Simulation summary

Calculations on a (001) slab of ZrF<sub>4</sub> [P2<sub>1</sub>/c, monoclinic] (11.5 Å thick film) with WC (remark: doubtful: it includes the strain energy of another functional's geometry) yield an E<sub>surf</sub> of 0.62 J m-2.

With DFT (PBEsol), we obtain for the (10-10) surface of IrNi2Sb6 [P-31m] (11.5 Å film) an E<sub>surf</sub> of 1.05 J m-2.

With DFT-LDA, we obtain for the (010) surface of TaSn2 [Fddd] (9.8 Å film) (remark: doubtful: it includes the strain energy of another functional's geometry) an E<sub>surf</sub> of 1.54 J m-2.

Calculations on a (101) slab of TiZn [P4/mmm, tetragonal] (4.5 Å thick film) with r2SCAN meta-GGA yield an E<sub>surf</sub> of 1.88 J m-2.

With HISS, we obtain for a (100) slab of MnFeAl<sub>2</sub> [I-4m2, tetragonal] (5.4 Å thick film) (remark: doubtful: it includes the strain energy of another functional's geometry) an E<sub>surf</sub> of 1.50 J m-2.

With WC, we obtain for the (11-20) surface of Al4PAs3 [P3m1] (9.9 Å film) (remark: doubtful: it includes the strain energy of another functional's geometry) an E<sub>surf</sub> of 0.75 J m-2.

Calculations on a (010) slab of TaRh<sub>2</sub> [Cmmm, orthorhombic] (17.9 Å thick film) with PET-OMat-S (machine-learned potential) yield an E<sub>surf</sub> of 2.63 J m-2.

With HSE06 hybrid DFT, we obtain for the (110) surface of Ta3Nb5 [P4/mmm] (4.6 Å film) (remark: doubtful: it includes the strain energy of another functional's geometry) an E<sub>surf</sub> of 2.35 J m-2.

Calculations on a (001) slab of Sr<sub>3</sub>MgIn [Cmcm, orthorhombic] (11.5 Å thick film) with HSE06 hybrid DFT (remark: doubtful: it includes the strain energy of another functional's geometry) yield an E<sub>surf</sub> of 0.48 J m-2.

With r2SCAN meta-GGA, we obtain for a (100) slab of Ti<sub>2</sub>BN [Cmcm, orthorhombic] (7.8 Å thick film) an E<sub>surf</sub> of 3.07 J m-2.

With r2SCAN+D3(BJ)-ATM, we obtain for a (100) slab of AcOBr [P4/nmm, tetragonal] (10.7 Å thick film) an E<sub>surf</sub> of 0.83 J m-2.

Calculations on a (001) slab of BaNCOI [Pnma, orthorhombic] (17.7 Å thick film) with TM (remark: doubtful: it includes the strain energy of another functional's geometry) yield an E<sub>surf</sub> of 0.40 J m-2.

With BLYP, we obtain for a (0001) slab of RhAl<sub>3</sub> [P6<sub>3</sub>/mmc, hexagonal] (11.6 Å thick film) (remark: doubtful: it includes the strain energy of another functional's geometry) an E<sub>surf</sub> of 0.78 J m-2.

With DFT (PBEsol), we obtain for a (110) slab of Fe<sub>2</sub>CoGe [F-43m, cubic] (4.0 Å thick film) an E<sub>surf</sub> of 2.16 J m-2.

Calculations on a (11-20) slab of Ba<sub>2</sub>SrAg [R3m, rhombohedral] (9.0 Å thick film) with vdW-DF3-opt2 (remark: doubtful: it includes the strain energy of another functional's geometry) yield an E<sub>surf</sub> of 0.44 J m-2.

Calculations on a (111) slab of Mg<sub>6</sub>Si<sub>2</sub>N [Fm-3m, cubic] (19.5 Å thick film) with DFT (PBEsol) yield an E<sub>surf</sub> of 0.81 J m-2.